Simulation summary

HSE06 hybrid DFT run on Ga3Al3N5P [Cm], O substituting for N (site 1 of 5), 1 in 15 (remark: doubtful: it includes the strain energy of another functional's geometry) finished: substitutional energy = -0.6 eV
DFT (PBEsol) run on CoPt5Ni6 [Immm] (remark: without LO-TO splitting) finished: top zone-centre optical mode = 252 cm⁻¹
HSEsol run on TaAu5(010) surface [Amm2], d_slab = 4.2 Å finished: calculated energy gap = 0.0 eV
OFR2 run on Ni2SeS3, freestanding sheet finished: EA = 5.0 eV
HSE06 hybrid DFT run on RaPbTeO6 [P312], (11-20) surface, 11.0 Å film finished: surface energy γ = 0.8 J/m2
r2SCAN meta-GGA run on LaY2Ni4Zn2 [C2/m], (010) surface, 4.1 Å film finished: calculated energy gap = 0.0 eV
r2SCAN meta-GGA run on Sc6SeS5 [C2/m] finished: enthalpy of formation = -2.1 eV/atom
DFT-LDA run on InGa5Al2As8 [R3m], Pb substituting for Al (site 1 of 2), 1 in 6 (remark: doubtful) finished: total magnetization of the cell = 0.369 μ_B, maximum local spin moment = 0.078 μ_B
DFT (PBEsol) run on Ga2AlPAs2 [C2], lead substitutional on gallium (next to 3 As and 1 P), site fraction 1/12 finished: substitutional energy = 1.9 eV
DFT (PBEsol) run on Hf3TiS5Se3, neutral selenium vacancy (site 1 of 3) in a sheet, 36-atom simulation cell (remark: doubtful) finished: workfunction = 5.1 eV
DFT (PBEsol) run on Be2HgZnTeSe3 [Cm] finished: hole effective mass (harmonic mean over directions) = 0.257 m0, mixing energy relative to Be2HgZnTe4 and Be2HgZnSe4 in the P3m1 structure = 30.18 meV/atom
r2SCAN+D3(BJ) run on W2S2TeSe [Imm2] finished: average volume per atom = 20 Å3/atom
r2SCAN meta-GGA run on In3GaN2As2(010) surface [Cm], d_slab = 3.8 Å finished: EA = 3.6 eV
optB88-vdW run on Y2NiAl8 [P4/mmm] finished: DOS near EF (about ±0.4 eV) = 0.313 states/eV per atom
HSE06+D3(BJ) run on Ga7AlTe3Se5 [P3m1], chlorine substitutional on selenium (site 4 of 5), Cl doping level: 6.67% finished: calculated maximum gap around the Fermi energy = 1.007 eV, maximum local spin moment = 0.093 μ_B
HSE06 hybrid DFT run on PtSnS [Pca21] finished: lattice constant a = 6.134 Å, unit-cell parameter b = 6.143 Å, cell parameter along the c axis = 6.110 Å, ρ = 9.977 g/cm³, average nearest-neighbor distance ⟨dNN⟩ = 2.484 Å, shortest interatomic distance = 2.472 Å; vs experiment: PtSnS (orthorhombic): density 10.06 g/cm³ (X-ray density)